First-principles data

We ran r²SCAN+SOC on CaY2SnO6 [No. 146] and found that its calculated largest eigenvalue gap in the neighborhood of the Fermi level is 4.260 eV and its calculated electronic gap between occupied and empty levels is 4.260 eV.